compound	system	method	remark	peak cross-section of the O K-edge absorption (1st of 2 peaks) [Mb]	peak cross-section of the O K-edge absorption (2nd of 2 peaks) [Mb]
a-InGaZnO4	O atom (of a hydroxyl; neighbours Zn at 1.96 Å (which has 4 O), Zn at 2.14 Å (5 O), Ga at 2.30 Å (6 O); H at 0.983 Å; 0.98 Å from the defect) at interstitial H (charge +1; as a hydroxyl; nearest metals Ga at 2.5 Å, Zn at 2.5 Å, Zn at 2.7 Å, Ga at 2.8 Å and Ga at 3.0 Å), broadening of 1 eV, energy axis shifted so the ZnO peak matches experiment	LAK with a full core hole on r²SCAN geometries	not checked against measurements; a learned potential made the glass; includes a lasting rearrangement of the glass	0.98	1.24